Compound & Space group & Method & Remark & Highest Γ-point phonon frequency [cm⁻¹] \\
\hline
SrAs2 & P21/m & DFT-PBEsol & without LO-TO splitting & 231 \\